{"formula": "Zr2ZnIn", "sg": "P4/mmm", "xc": "rev-vdW-DF2", "D(E) averaged from about 0.4 eV below to about 0.4 eV above E_F [states/eV per atom]": 0.829}
{"formula": "PdTeO3", "sg": "P21/m", "case": "+1% biaxial strain in the (001) plane", "xc": "r2SCAN+rVV10", "strain energy [meV per atom]": 0.437, "avg. in-plane stress (+ = tension) [GPa]": 0.458}